First-principles data

As2O3 (P-421c) by DFT (PBE) -> calculated density 2.85 g/cm3, energy above the lowest-energy combination of other phases 19 meV/atom, cohesive energy per atom 4.24 eV/atom [expt.: As2O3 (amorphous): density 3738 kg/m³ (298 K); As2O3 (phase not stated): cohesive energy 4.16 eV per atom (heats of formation)]
monoclinic Ni$_{4}$MgNa$_{3}$O$_{8}$ (P2/m, no. 10) by DFT (r2SCAN) (remark: the magnetic order is undecided) -> total magnetic moment per atom 0.19 Bohr magnetons per atom
monoclinic BaSnP$_{2}$O$_{8}$ (C2/m, no. 12) by DFT (PBE) -> formation enthalpy -2.35 eV/atom
tetragonal NiNb$_{2}$C$_{2}$ (I4/mmm, no. 139) by DFT (r2SCAN) -> total magnetic moment per atom 0.00 Bohr magnetons per atom
Rb2NiBr5 (P4/mmm) by r2SCAN+rVV10 -> mean atomic volume 32.6 A^3/atom
orthorhombic CoWB (Pnma, no. 62) by DFT (r2SCAN) -> formation enthalpy -0.37 eV/atom
tetragonal Be$_{2}$FeP$_{2}$O$_{8}$ (P$\bar{4}$, no. 81) by r2SCAN+U (remark: the magnetic order is undecided) -> maximum on-site magnetic moment 3.46 μ_B, μ$_{0M}$ 0.32 T, energy by which FM order is favored over the best competing order 0.0 meV per magnetic atom
rhombohedral AlScO$_{3}$ (R3c, no. 161) by r2SCAN, under hydrostatic pressure -> bulk modulus under hydrostatic pressure 188 GPa